First-principles data

We ran HISS+SOC on Pt2PdGa (P4/mmm, No. 123) and found that its density of states within about 0.2 eV of the Fermi level is 0.343 states/eV per atom and its mean Fermi velocity is 8.460 10⁵ m/s. When HfNbZn6 (P4/mmm, No. 123) is calculated with GAM, the density of states within about 0.2 eV of the Fermi level is 0.507 states/eV per atom.